Calculated properties

* CaMg3La2Ir4 [C222]: DFT-LDA density of states within about 0.2 eV of the Fermi energy 0.416 states/eV per atom
* RhRbCs₂O₆ [Fm3̄m], ε_biax = +2% in the (001) plane: SCAN (remark: doubtful: the average over energy may be far from the value at the Fermi level itself, and can even change the other way) density of states within about 0.2 eV of the Fermi energy 1.389 states/eV per atom